DFT results

(110)-oriented RuAl with a clean surface, etch step SF6(g) → F (on 1 Al) + SF5 (on 2 Ru), where the SF5 is held only through its F, with no bond from its S to the surface (SF6 breaking its S-F bond), 1.00 nm² cell by transition-state theory on RPBE//r2SCAN+rVV10 (remark: not checked against measurements; its electronic state is in doubt; r2SCAN+rVV10's magnetism here may be an artefact) => log10 of the rate in s⁻¹ at which a free site reacts over the barrier with the gas at 1 Torr, 25 °C -3.2, log10 of the rate in s⁻¹ at which a free site reacts over the barrier with the gas at 1 Torr, 250 °C -0.1, log10 of the rate in s⁻¹ at which a free site reacts over the barrier with the gas at 1 Torr, 600 °C 1.8